Compound	Theory	Interface distance d$_{int}$ [Å]
MgF$_2$ (110) with a Tl (0001) overlayer	r2SCAN+rVV10	2.46
HfSiO$_4$ (101) with a Sn (100) overlayer	r2SCAN+rVV10	2.69
Nb$_2$O$_5$ (100) with a Ni (001) overlayer	r2SCAN+rVV10	1.68
SrF$_2$ (110) with a Pt (111) overlayer	r2SCAN+rVV10	2.54
baddeleyite-type HfO$_2$ (001) with a Ru (0001) overlayer	r2SCAN+rVV10	1.76
LiTaO$_3$ (10−10) with an Ag (111) overlayer	r2SCAN+rVV10	2.08
Nb$_2$O$_5$ (100) with an Au (111) overlayer	r2SCAN+rVV10	2.50
Ta$_2$O$_5$ (100) with a Rh (111) overlayer	r2SCAN+rVV10	2.00
BaO-terminated BaSnO$_3$ (001) with a Sn (100) overlayer	r2SCAN+rVV10	2.77
CaTiO$_3$ (001) with a Pd (111) overlayer	r2SCAN+rVV10	1.94
brookite-type TiO$_2$ (110) with a CuAu (101) overlayer	r2SCAN+rVV10	2.03
SrF$_2$ (111) with an Ag (111) overlayer	r2SCAN+rVV10	2.61
NaCl (001) with a Mo (110) overlayer	r2SCAN+rVV10	2.93
Sr$_2$TiO$_4$ (001) with a Pt (111) overlayer	r2SCAN+rVV10	2.57
Cr(110) on ZrO2(−111) (baddeleyite structure)	r2SCAN+rVV10	1.33
Nb(110) on YF3(111) (β-YF3 structure)	r2SCAN+rVV10	2.06
ThO$_2$ (111) with a TiN (001) overlayer	r2SCAN+rVV10	2.22
SrHfO$_3$ (001) with a Sn (100) overlayer	r2SCAN+rVV10	2.09
YF$_3$ (111) with a TiN (001) overlayer	r2SCAN+rVV10	1.97
corundum-type Al$_2$O$_3$ (01−12) with a Pt (111) overlayer	r2SCAN+rVV10	2.11
Ir(111) on CaTiO3(001) (orthorhombic perovskite structure)	r2SCAN+rVV10	2.05
rutile-type TiO$_2$ (110) with an Ir (001) overlayer	r2SCAN+rVV10	1.76
CaMoO$_4$ (001) with a Cu$_3$Au (111) overlayer	r2SCAN+rVV10	2.33
MgAl$_2$O$_4$ (001) with a Pd (111) overlayer	r2SCAN+rVV10	2.41
LiCl (110) with a Cr (110) overlayer	r2SCAN+rVV10	2.29
polar orthorhombic hafnia-type HfO$_2$ (110) with a V (110) overlayer	r2SCAN+rVV10	1.24
KCl (001) with a Pt (111) overlayer	r2SCAN+rVV10	2.67
Zn(0001) on ZrO2(101) (tetragonal zirconia structure)	r2SCAN+rVV10	2.33
baddeleyite-type HfO$_2$ (111) with a Rh (111) overlayer	r2SCAN+rVV10	1.73
Cr(110) on SiO2(001) (α-cristobalite structure)	r2SCAN+rVV10	1.37
baddeleyite-type ZrO$_2$ (111) with an In (101) overlayer	r2SCAN+rVV10	2.23
TiO2-terminated SrTiO$_3$ (001) with an Ag (001) overlayer	r2SCAN+rVV10	2.43